DFT results

[DFT (r2SCAN)] amorphous ternary oxide containing indium and zinc in a mole ratio of 2 to 1, 96 O atoms, defect-free, melt-quenched sample 4 (remark: not checked against measurements; a learned potential made the glass): standard deviation over atoms of the initial-state O 1s shift = 0.29 eV, lowest initial-state O 1s binding-energy shift (relative to their mean) = -0.79 eV, highest initial-state O 1s binding-energy shift (relative to their mean) = 0.60 eV